Simulation summary

DFT (r2SCAN) gives orthorhombic iron nickel phosphide FeNi₂P [Pnma] a Drude plasma frequency of 2.85 eV, a Fermi velocity vF (rms) of 3.03 ×10⁵ m/s, a product of resistivity and mean free path of 21.4 ×10⁻¹⁶ Ω m², a minimum plasma frequency of 2.32 eV, a maximum plasma frequency of 3.40 eV and an electrical resistivity times electron mean free path (ρ·λ) for transport along the best axis of 15.7 ×10⁻¹⁶ Ω m². DFT (r2SCAN) predicts that tetragonal Sr₂Au₄Ge₃Sb [P4̄m2] has a Drude plasma frequency of 4.34 eV, a Fermi velocity vF (rms) of 6.64 ×10⁵ m/s, a product of resistivity and mean free path of 18.5 ×10⁻¹⁶ Ω m², a minimum plasma frequency of 3.86 eV, a maximum plasma frequency of 4.56 eV and an electrical resistivity times electron mean free path (ρ·λ) for transport along the best axis of 16.5 ×10⁻¹⁶ Ω m². DFT (r2SCAN) gives orthorhombic Cu-Zn compound Cu₅Zn [Cmmm] a Drude plasma frequency of 8.83 eV, a Fermi velocity vF (rms) of 11.2 ×10⁵ m/s, a product of resistivity and mean free path of 7.21 ×10⁻¹⁶ Ω m², a minimum plasma frequency of 8.73 eV, a maximum plasma frequency of 9.02 eV and an electrical resistivity times electron mean free path (ρ·λ) for transport along the best axis of 6.91 ×10⁻¹⁶ Ω m². DFT (r2SCAN) predicts that orthorhombic yttrium iridium silicide Y₄IrSi₃ [Pmm2] has a Drude plasma frequency of 2.69 eV, a Fermi velocity vF (rms) of 3.17 ×10⁵ m/s, a product of resistivity and mean free path of 23.6 ×10⁻¹⁶ Ω m², a minimum plasma frequency of 1.78 eV, a maximum plasma frequency of 3.72 eV and an electrical resistivity times electron mean free path (ρ·λ) for transport along the best axis of 13.2 ×10⁻¹⁶ Ω m². r²SCAN+rVV10 gives tetragonal Sn₅SbTe₄ [I4/mmm] a Drude plasma frequency of 3.05 eV, a Fermi velocity vF (rms) of 6.49 ×10⁵ m/s, a product of resistivity and mean free path of 36.7 ×10⁻¹⁶ Ω m², a minimum plasma frequency of 2.46 eV, a maximum plasma frequency of 3.31 eV and an electrical resistivity times electron mean free path (ρ·λ) for transport along the best axis of 30.9 ×10⁻¹⁶ Ω m². DFT (r2SCAN) predicts that monoclinic Sc₆ON₂ [C2/m] has a Drude plasma frequency of 2.67 eV, a Fermi velocity vF (rms) of 2.84 ×10⁵ m/s, a product of resistivity and mean free path of 20.5 ×10⁻¹⁶ Ω m², a minimum plasma frequency of 1.73 eV, a maximum plasma frequency of 3.07 eV and an electrical resistivity times electron mean free path (ρ·λ) for transport along the best axis of 15.5 ×10⁻¹⁶ Ω m². r²SCAN+rVV10 gives Sr3La3MgTe8 [R-3m] a Drude plasma frequency of 2.02 eV, a Fermi velocity vF (rms) of 4.51 ×10⁵ m/s, a product of resistivity and mean free path of 54.7 ×10⁻¹⁶ Ω m², a minimum plasma frequency of 2.01 eV, a maximum plasma frequency of 2.02 eV and an electrical resistivity times electron mean free path (ρ·λ) for transport along the best axis of 54.4 ×10⁻¹⁶ Ω m². DFT (r2SCAN) gives rhombohedral Mg-Zr-Fe compound MgZr₃Fe₈ [R3m] a Drude plasma frequency of 2.55 eV, a Fermi velocity vF (rms) of 2.84 ×10⁵ m/s, a product of resistivity and mean free path of 25.3 ×10⁻¹⁶ Ω m², a minimum plasma frequency of 2.38 eV, a maximum plasma frequency of 2.63 eV and an electrical resistivity times electron mean free path (ρ·λ) for transport along the best axis of 23.8 ×10⁻¹⁶ Ω m². DFT (r2SCAN) predicts that tetragonal Rh-Pt-Cu compound Rh₂Pt₉Cu [P4/mmm] has a Drude plasma frequency of 4.85 eV, a Fermi velocity vF (rms) of 3.21 ×10⁵ m/s, a product of resistivity and mean free path of 7.78 ×10⁻¹⁶ Ω m², a minimum plasma frequency of 4.19 eV, a maximum plasma frequency of 5.15 eV and an electrical resistivity times electron mean free path (ρ·λ) for transport along the best axis of 6.75 ×10⁻¹⁶ Ω m². r²SCAN+rVV10 predicts that monoclinic AuGe₅Te₄ [Cm] has a Drude plasma frequency of 3.79 eV, a Fermi velocity vF (rms) of 7.83 ×10⁵ m/s, a product of resistivity and mean free path of 28.8 ×10⁻¹⁶ Ω m², a minimum plasma frequency of 3.25 eV, a maximum plasma frequency of 4.35 eV and an electrical resistivity times electron mean free path (ρ·λ) for transport along the best axis of 22.0 ×10⁻¹⁶ Ω m². DFT (r2SCAN) gives orthorhombic lanthanum ruthenium boride LaRu₂B₂ [Fddd] a Drude plasma frequency of 2.76 eV, a Fermi velocity vF (rms) of 3.39 ×10⁵ m/s, a product of resistivity and mean free path of 24.6 ×10⁻¹⁶ Ω m², a minimum plasma frequency of 2.09 eV, a maximum plasma frequency of 3.09 eV and an electrical resistivity times electron mean free path (ρ·λ) for transport along the best axis of 19.7 ×10⁻¹⁶ Ω m². DFT (r2SCAN) gives orthorhombic silver antimonide Ag₃Sb [Pmmn] a Drude plasma frequency of 3.31 eV, a Fermi velocity vF (rms) of 6.39 ×10⁵ m/s, a product of resistivity and mean free path of 30.2 ×10⁻¹⁶ Ω m², a minimum plasma frequency of 3.02 eV, a maximum plasma frequency of 3.65 eV and an electrical resistivity times electron mean free path (ρ·λ) for transport along the best axis of 24.4 ×10⁻¹⁶ Ω m². DFT (r2SCAN) gives cubic yttrium copper oxide YCu₆O₈ [Fm3̄m] a Drude plasma frequency of 0.90 eV, a Fermi velocity vF (rms) of 2.22 ×10⁵ m/s, a product of resistivity and mean free path of 146 ×10⁻¹⁶ Ω m² and a current spin polarisation P of -47 %. DFT (r2SCAN) predicts that Hf4CN [I41md] has a Drude plasma frequency of 3.65 eV, a Fermi velocity vF (rms) of 4.43 ×10⁵ m/s, a product of resistivity and mean free path of 17.0 ×10⁻¹⁶ Ω m², a minimum plasma frequency of 3.52 eV, a maximum plasma frequency of 3.89 eV and an electrical resistivity times electron mean free path (ρ·λ) for transport along the best axis of 14.1 ×10⁻¹⁶ Ω m². DFT (r2SCAN) predicts that tetragonal hafnium nickel zinc nitride Hf₂NiZnN [P4/nmm] has a Drude plasma frequency of 4.73 eV, a Fermi velocity vF (rms) of 5.94 ×10⁵ m/s, a product of resistivity and mean free path of 14.0 ×10⁻¹⁶ Ω m², a minimum plasma frequency of 1.41 eV, a maximum plasma frequency of 5.71 eV and an electrical resistivity times electron mean free path (ρ·λ) for transport along the best axis of 9.67 ×10⁻¹⁶ Ω m². DFT (r2SCAN) predicts that orthorhombic Rh-Pd-Zn-In compound RhPdZnIn [Pmmm] has a Drude plasma frequency of 4.90 eV, a Fermi velocity vF (rms) of 8.12 ×10⁵ m/s, a product of resistivity and mean free path of 17.3 ×10⁻¹⁶ Ω m², a minimum plasma frequency of 4.36 eV, a maximum plasma frequency of 5.80 eV and an electrical resistivity times electron mean free path (ρ·λ) for transport along the best axis of 12.0 ×10⁻¹⁶ Ω m².